DFT results

crystal, space group, theory, resistivity times mean free path along worst axis [×10⁻¹⁶ Ω m²]
Ho-Ag-Pb compound HoAgPb, "P63mc, hexagonal", r²SCAN, 130